Calculations on an O atom (bonded to 3 Ga and 1 Zn at 1.85 to 2.36 Å) in amorphous In-Ga-Zn oxide (In:Ga:Zn = 1:2:1) (defect-free, quenched sample 7) with HSE06 on r2SCAN geometries (remark: such values missed their lab check; a learned potential made the glass) yield a C_Q(¹⁷O) of 2.93 MHz.
Calculations on La incorporated on the In sublattice in ZnInGaO4 (IGZO) [R3m] (ordered model, neutral, 1e20 defects/cm³, 300 K, relaxation-time approximation) with r2SCAN + T-matrix and Boltzmann transport (remark: this method missed its lab check; the real, disordered material conducts heat much less well) yield a MFP at the 50% point of the phonon thermal conductivity accumulation function of 190 nm.
With r2SCAN ΔSCF on HSE06 geometries, we obtain for an As atom (bonded to 1 H at 1.52 Å, 1 Ga at 2.50 Å and 1 In at 2.65 Å; bonded to the added H; 0.8 Å into the In0.5Ga0.5As from the interface) at a regular As-As bond with added 2 H (charge 0; 1.2 Å into the In0.5Ga0.5As from the interface) in a stack of Al2O3/As-terminated In0.5Ga0.5As(001) (remark: atoms' shifts narrowly missed their lab check; one small model of the interface; the alloy is an ordered stand-in; atoms move off their sites) an As 3d XPS chemical shift relative to the average binding energy inside defect-free In0.5Ga0.5As of 0.36 eV.
Calculations on the gas-phase abstraction Rh(MeCp)(chd) + O → Rh(cyclo[C(CH2)CHCHCHCH])(chd) + OH (chd: 1,3-cyclohexadiene) with r2SCAN-D4//ωB97X-D3(BJ) (remark: the same calculation in ωB97M-V missed its lab check on activation energies; the saddle lies below the separated products; a far lower saddle may exist) yield a H(TS) − H(separated reactants) at 298 K on the triplet (S = 1) surface of -149.2 kJ/mol.
Calculations on an O atom (of a hydroxyl; neighbours In at 2.09 Å (which has 7 O), In at 2.19 Å (6 O), In at 2.36 Å (6 O); H at 1.006 Å; 1.01 Å from the defect) at interstitial H (charge +1; as a hydroxyl; nearest metals In at 2.3 Å, In at 2.5 Å, In at 2.8 Å, In at 2.8 Å and In at 2.8 Å) in amorphous oxide of In and Ga in the atomic ratio 2:1 (1 eV broadening, energy scale calibrated to ZnO's measured peak) with r2SCAN with a full core hole (remark: such values missed their lab check; a learned potential made the glass) yield an O K-edge absorption threshold (taken at a cross-section of 0.25 Mb) of 533.18 eV, an O K-edge XAS centroid (528–548 eV) of 539.76 eV, a position of the 1st of 3 absorption peaks at the O K edge of 534.5 eV, a position of the 2nd of 3 oxygen K-edge absorption peaks of 539.1 eV and a photon energy at the 3rd of 3 O K-edge absorption maxima of 540.7 eV.
With HISS, we obtain for an N vacancy plus H close to the interface between Al2O3 and the (0001) face of GaN (6.2 Å into the GaN from interface 2, the N face, (000-1), of GaN against Al2O3) (remark: one site in one model; the passivant doesn't stay bonded at the defect; not checked against measurements) a binding energy Eb referenced to an isolated H atom, positive for a bound state, with the defect charge unchanged at +2 of 3.43 eV, a binding energy with respect to free atomic hydrogen (positive if favorable) for a Fermi level at the GaN valence band edge of 2.62 eV and a binding energy relative to an isolated H atom with the Fermi level at midgap of GaN (positive = bound) of 2.16 eV.
Calculations on the reaction Si-C + CH3OH → Si-OCH3 + H-C of one molecule with one Si-C bond in hydrogenated amorphous silicon carbide (SiC:H) with 42% H (modelled as Si40C44H60) (at one 1.88 Å bond picked as typical, with the attacked Si bonded to 3 C and 1 Si, and the leaving C to 2 H and 2 Si at angles of 101°, 113° and 116° to the bond) with transition-state theory on r2SCAN+rVV10 (remark: not checked against measurements; the glass is a bond-switching model; may be several orders of magnitude too high; no tunnelling or back reaction) yield a log₁₀ k (k in s⁻¹, from the reactant complex, 25 °C) of -35.8 and a log10(r/s⁻¹) for the per-bond rate r at 25 °C and an equilibrium gas pressure of 1 bar of -45.0.
With HSE06, we obtain for a complex of Sn incorporated on the Hf sublattice and Si incorporated on the Hf sublattice in monoclinic hafnium(IV) oxide (charge +1, spin 1/2, about C1 symmetry, nucleus: Hf with 7 O at 2.04 to 2.21 Å, 2.18 Å from the atom with the most spin) (remark: the isotropic part lacks core polarization) a ¹⁷⁷Hf Fermi contact hyperfine interaction of -18.9 MHz and a ¹⁷⁷Hf dipolar HFC A_dip (A∥ = A_iso + 2A_dip) of -0.98 MHz.